{"formula": "amorphous mixed oxide of indium, gallium and zinc in the atomic proportions 2:2:1", "case": "O atom (bonded to 2 In, 1 Ga and 1 Zn at 1.93 to 2.24 Å), quenched structure 6, no defects", "xc": "HSE06 on r2SCAN geometries", "remark": "such values missed their lab check; a learned potential made the glass", "¹⁷O quadrupolar coupling constant C_Q [MHz]": -3.00}
{"formula": "amorphous In-Ga-Zn oxide (In:Ga:Zn = 10:1:1)", "case": "O atom (bonded to 4 In; 3.44 Å from the defect) at interstitial H (charge +1; as a hydroxyl; nearest metals In at 2.6 Å, In at 2.6 Å, Ga at 2.7 Å, In at 3.1 Å and Zn at 3.2 Å)", "xc": "HSE06 on r2SCAN geometries", "remark": "such values missed their lab check; a learned potential made the glass", "¹⁷O quadrupolar coupling constant C_Q [MHz]": 1.72}
{"formula": "amorphous In-Ga-Zn oxide (In:Ga:Zn = 2:1:1)", "case": "O atom (bonded to 3 In and 1 Zn; 3.50 Å from the defect) at interstitial H (charge -1; as H on metal; nearest metals Zn at 1.6 Å, Ga at 1.8 Å, In at 3.0 Å, In at 3.2 Å and Zn at 3.3 Å)", "xc": "HSE06 on r2SCAN geometries", "remark": "such values missed their lab check; a learned potential made the glass; usually not the lowest form at this charge; the sign means little, as η is near 1", "¹⁷O quadrupolar coupling constant C_Q [MHz]": 1.91}
{"formula": "am-Ga₂O₃", "case": "O atom (bonded to 3 Ga; 2.88 Å from the defect) at an O vacancy holding one H (charge -1; as H on metal; the missing O was bonded to 3 Ga; nearest metals Ga at 1.3 Å, Ga at 1.8 Å, Ga at 2.5 Å, Ga at 3.0 Å and Ga at 3.1 Å)", "xc": "HSE06 on r2SCAN geometries", "remark": "such values missed their lab check; a learned potential made the glass; metals trap two of the electrons, and in HSE06 such forms are almost never as stable as charge +1", "¹⁷O quadrupolar coupling constant C_Q [MHz]": 5.62}